| compound | system | method | remark | E_max(proposed path) − E(separately adsorbed products) [eV] |
|---|---|---|---|---|
| the reaction O3* → O2* + O* on Ru(10-15) precovered with 0.6 cymene per nm² | 1.69 nm² cell, cymene: p-cymene | rev-vdW-DF2 | this method missed its lab check on clean surfaces' barriers; an adsorbed state may be short-lived; it may split as it lands; the search may have missed a lower arrangement of the layer; no saddle, as the path falls straight to the products; a reactant or product has no intact minimum | 3.64 |
| O abstraction from O3* forming O2* and O* on Ir(111) functionalized with 1.9 acac per nm² | 1.61 nm² cell, acac: acetylacetonate | r²SCAN+rVV10//rev-vdW-DF2 | the same calculation in rev-vdW-DF2 missed its lab check on clean surfaces' barriers; an adsorbed state may be short-lived; no saddle was found on the path | 2.46 |